First-principles data

Formula & Symmetry & Theory & S (undoped, 900 K) [μV K⁻¹] \\
\hline
Cu$_3$S$_3$TeV & R3m, no. 160 & HSE06 + SOC & 637 \\